{"compound": "Ga₂CaSb₂O₇", "space_group": "R32", "method": "DFT-r2SCAN", "remark": "signs depend on the cell's orientation", "r11^ion [pm/V]": 2.29, "r41^ion [pm/V]": 0.75}